Calculated properties

artroeite (H2PbAlO2F3), -2.4% biaxial strain in the (001) plane
functional: DFT (PBE)
longest O–X distance (X = first-shell neighbor): 0.985 angstrom
strain along the (001) plane normal: 1.706 %

ordered Ge0.5Si0.5O2 in P21, +2% biaxial strain in the (001) plane
functional: DFT (LDA)
longest O–X distance (X = first-shell neighbor): 1.744 angstrom
strain along the (001) plane normal: -0.108 %

Ta2O5 (tantalum pentoxide) in Cmmm, +0.8% uniaxial strain along [100]
functional: DFT (r2SCAN)
longest O–X distance (X = first-shell neighbor): 2.199 angstrom
average transverse strain: -0.229 %

SnSi2O6 in C222, +2% uniaxial strain along [010]
functional: DFT (PBEsol)
longest O–X distance (X = first-shell neighbor): 1.623 angstrom
average transverse strain: -0.659 %

ordered Sn0.5Si0.5O2 in Cmmm, +1% uniaxial strain along [001]
functional: DFT (PBE)
longest O–X distance (X = first-shell neighbor): 2.296 angstrom
average transverse strain: -0.309 %

Al2SiO5 in Pnnm, +1.5% uniaxial strain along [001]
functional: DFT (PBEsol)
longest O–X distance (X = first-shell neighbor): 1.846 angstrom
average transverse strain: -0.448 %

β-lithium metatitanate in C2/c, +2% biaxial strain in the (100) plane
functional: DFT (PBE)
longest O–X distance (X = first-shell neighbor): 2.316 angstrom
strain along the (100) plane normal: -1.304 %

TiBaO2S in Pm, -0.8% uniaxial strain along [010]
functional: DFT (PBE)
longest O–X distance (X = first-shell neighbor): 1.950 angstrom
average transverse strain: 0.383 %

ordered Hf0.25Ti0.75O2 in P2, +2% biaxial strain in the (001) plane
functional: DFT (r2SCAN)
longest O–X distance (X = first-shell neighbor): 2.190 angstrom
strain along the (001) plane normal: -1.668 %

NaAgH2O2 in Pma2
functional: DFT (PBEsol)
longest O–X distance (X = first-shell neighbor): 0.989 angstrom

zinc gallium aluminum oxide (ZnGaAlO4) in Imma
functional: DFT (r2SCAN)
longest O–X distance (X = first-shell neighbor): 1.998 angstrom

iridium tungsten oxide (IrWO5) in Amm2, -2% uniaxial strain along [010]
functional: DFT (r2SCAN)
longest O–X distance (X = first-shell neighbor): 2.071 angstrom
average transverse strain: 0.372 %

alpha-PbO2-type tin dioxide in Pbcn, +2% biaxial strain in the (010) plane
functional: DFT (PBEsol)
longest O–X distance (X = first-shell neighbor): 2.115 angstrom
strain along the (010) plane normal: -1.826 %

AuO2 in Cmcm, +1.6% uniaxial strain along [100]
functional: PBE+D3(BJ)
longest O–X distance (X = first-shell neighbor): 1.997 angstrom
average transverse strain: -0.988 %

PbSrHfSnO6 in Pmmm, at 6 GPa
functional: DFT (PBE)
longest O–X distance (X = first-shell neighbor): 2.053 angstrom
ΔV/V0: -3.539 %

KBiHf2O6 in Pmm2
functional: DFT (PBEsol)
longest O–X distance (X = first-shell neighbor): 2.709 angstrom

ordered Hf0.25Zr0.5Ti0.25O2 in C222
functional: DFT (PBEsol)
longest O–X distance (X = first-shell neighbor): 2.166 angstrom

gamma-yttrium disilicate, -1.5% biaxial strain in the (001) plane
functional: DFT (PBEsol)
longest O–X distance (X = first-shell neighbor): 1.643 angstrom
strain along the (001) plane normal: 1.557 %

SnGeSi2O8 in Pmmm, +0.8% uniaxial strain along [010]
functional: DFT (PBEsol)
longest O–X distance (X = first-shell neighbor): 2.211 angstrom
average transverse strain: -0.066 %

ordered Cd0.5Zn0.5WO4 in P2, -1% biaxial strain in the (001) plane
functional: DFT (PBEsol)
longest O–X distance (X = first-shell neighbor): 2.417 angstrom
strain along the (001) plane normal: 0.883 %

theta-Al2O3 in C2/m, at 7.5 GPa
functional: DFT (PBEsol)
longest O–X distance (X = first-shell neighbor): 1.974 angstrom
ΔV/V0: -3.658 %

scandium aluminum oxide (Sc3AlO6) in Cm, +0.8% uniaxial strain along [010]
functional: DFT (PBE)
longest O–X distance (X = first-shell neighbor): 2.381 angstrom
average transverse strain: -0.161 %

titanium niobium oxide (Ti3NbO8) in P2/m, -3% biaxial strain in the (100) plane
functional: DFT (PBE)
remark: doubtful
longest O–X distance (X = first-shell neighbor): 2.029 angstrom

CuGaO2 (copper gallium oxide) in Cmc21
functional: rev-vdW-DF2
longest O–X distance (X = first-shell neighbor): 2.169 angstrom